| Compound | Case | Functional | Remark | Result |
|---|---|---|---|---|
| free-standing (-111) slab of monoclinic (P21/c) ZrO2 with 5 cation layers | with 4 × (O added as a peroxide) on each face per 44 Å² cell | r2SCAN+rVV10 | not checked against measurements | avg. bond length (cation layer no. 1 from the surface, top/bottom avg.) 2.154 Å; avg. bond length (cation layer no. 2 from the surface, top/bottom avg.) 2.145 Å; avg. bond length (cation layer no. 3 from the surface, top/bottom avg.) 2.146 Å |
| free-standing (-111) slab of monoclinic (P21/c) HfO2 with 8 cation layers | with 4 × (O replaced by 2 F) on each face per 44 Å² cell | r2SCAN+rVV10 | not checked against measurements | avg. bond length (cation layer no. 1 from the surface, top/bottom avg.) 2.097 Å; avg. bond length (cation layer no. 2 from the surface, top/bottom avg.) 2.122 Å; avg. bond length (cation layer no. 3 from the surface, top/bottom avg.) 2.125 Å; avg. bond length (cation layer no. 4 from the surface, top/bottom avg.) 2.125 Å |